Q: What does ωB97M-V//ωB97X-D3(BJ) give for gas-phase elimination of an atomic sulfur anion from OsS2⁻ to leave OsS (remark: not checked against measurements; unsure, as CCSD(T) disagrees)?
A: The dissociation energy at 0 K is 5.53 eV.

Task: estimate the r2SCAN+rVV10 result for ZrO2, tetragonal, S.G. P42/nmc, cation sites 3.12% In and 3.12% Nb (fully relaxed, single Zr30InNbO64 SQS).
Answer: effective coordination number of In 6.1, mean bond length of In 2.182 Å, effective coordination number of Zr 6.6, mean bond length of Zr 2.153 Å, effective coordination number of Nb 4.3 and mean bond length of Nb 1.926 Å

Task: estimate the optB88-vdW//rev-vdW-DF2 result for CH2CHC(CCH)CHC* + O* -> CHCHC(CCH)CHC* + OH* on Ru (10-15) (remark: the same calculation in rev-vdW-DF2 missed its lab check).
Answer: activation barrier from the separately adsorbed reactants 1.83 eV

Q: What does PBEsol on HSE06 geometries give for a pair made of N incorporated on the As sublattice and a vacant As site in AsGa (charge 0, spin 1/2, about C1 symmetry, nucleus: Ga with 1 N at 2.07 Å and 2 As at 2.56 Å, with the most spin) (remark: this charge is never the stable one; the isotropic part lacks core polarization)?
A: The isotropic ⁶⁹Ga hyperfine coupling a is 1966 MHz and the axial ⁶⁹Ga hyperfine coupling b (A∥ = a + 2b) is 49.8 MHz.

Task: estimate the r²SCAN result for an O atom (bonded to 2 Ga and 1 Zn; 2.86 Å from the defect) at interstitial H (charge -1; as a hydroxyl; nearest metals Ga at 2.3 Å, Zn at 2.5 Å, Ga at 2.8 Å, Zn at 2.8 Å and Ga at 2.9 Å) in amorphous oxide with a metal composition of In:Ga:Zn = 1:3:2 (remark: such values missed their lab check; a learned potential made the glass; metals trap two of the electrons, and in HSE06 such forms are almost never as stable as charge +1).
Answer: quadrupole coupling C_Q of ¹⁷O 4.98 MHz and field-gradient asymmetry η 0.70

Task: estimate the HSE06 on r2SCAN geometries result for an O atom (bonded to 2 In and 2 Ga; 3.40 Å from the defect) at an O vacancy holding one H (charge -1; as H on metal; the missing O was bonded to 1 In and 3 Ga; nearest metals In at 2.0 Å, Ga at 2.1 Å, Ga at 2.2 Å, Ga at 2.4 Å and Ga at 3.2 Å) in amorphous indium gallium oxide with an atomic In:Ga ratio of 1:2 (remark: such values missed their lab check; a learned potential made the glass; metals trap two of the electrons, and in HSE06 such forms are almost never as stable as charge +1).
Answer: quadrupole coupling C_Q of ¹⁷O 4.13 MHz

Q: What does PBE0-D3(BJ)/SMD//B3LYP-D4 with no outer waters give for the aqueous conversion of [Ce(NH3)(OH)(H2O)7]³⁺ (capped square antiprismatic, singlet) to [Ce(NH3)(OH)(H2O)6]³⁺ (square antiprismatic, singlet) (liquid water as the balancing species) (remark: not checked against measurements)?
A: The standard Gibbs energy change at 25 °C is -15.6 kJ/mol.

Task: estimate the optB88-vdW//r2SCAN+rVV10 result for phenol adsorbed on pristine TiN(100) (A = 1.16 nm² per cell) (remark: not checked against measurements).
Answer: molecular adsorption energy (negative if bound) -1.07 eV

Q: What does rev-vdW-DF2 give for O-doped Rh(110) (one substitutional dopant, site 1.2 Å below the surface) (relaxed O position: off-site) (remark: metastable, as the impurity lies lower away from the site)?
A: The height of O above the clean surface's top atoms is 0.54 Å, the displacement of O from the lattice site is 1.79 Å, the distance from O to the nearest Rh is 1.98 Å, the Bader charge of O is -0.81 e and the largest displacement of a host atom is 0.48 Å.

Task: estimate the ωB97M-V//ωB97X-D3(BJ) result for the gas-phase dissociative electron attachment e⁻ + Zr(OMe)3(SMe) → Zr(OMe)2(SMe)⁻ + OCH3 (remark: not checked against measurements).
Answer: thermochemical threshold energy at 0 K 4.48 eV

Task: estimate the HSE06 result for a gallium–oxygen divacancy in GaInO4Zn in P2/m, no. 10 (cation-ordered cell, O site with 2 Ga + 2 Zn neighbours and average bond length 1.99 Å, M = 1 μB at charge 0, M = 0 μB at charge -1) (remark: the carrier changes its orbital on the way; from an extrapolated curve; such barriers missed their lab check, and real ones can be far lower).
Answer: classical capture barrier from the configuration-coordinate curves (hole capture at charge -1) 0.03 eV

Q: What does r²SCAN give for Ir in Fm-3m (in tension along [110], other stresses relaxed)?
A: The transverse strain (along [001], at 1% tensile strain) is -0.4 %, the transverse strain (along [001], at 2.5% tensile strain) is -0.9 %, the transverse strain (along [001], at 5% tensile strain) is -1.7 % and the transverse strain (along [001], at 7.5% tensile strain) is -2.7 %.